Crystal & Case & Theory & Remark & IR band intensity per simulation cell (electric field along the surface normal) [km/mol] \\
\hline
a-SiO$_{2}$ with 4.1 surface OH sites per nm² & band of the bend of OH bonded to Si (the 2nd highest in wavenumber of 3 such; one mode per cell) at the reacting site before the step O-H* + SiH3(NiPr2) → O-SiH3* + HNiPr2, A$_{cell}$ = 1.5 nm² & rev-vdW-DF2 & not checked against measurements; one small patch, and a learned potential made the glass & 0.0 \\